DFT results

MACE-MPA-0 (machine-learned potential) gives diplatinum silicide in I4/mmm (+1.2% (110) biaxial strain) (remark: doubtful) an E$_{strained}$ − E$_{unstrained}$ of 2.864 meV atom⁻¹ and a half-trace of the in-plane stress tensor (compression negative) of 2.498 GPa. revPBE gives CrCsP$_2$Se$_7$ in C2 (pressure: 2 GPa) a total magnetic moment per atom of 0.3 Bohr magnetons per atom.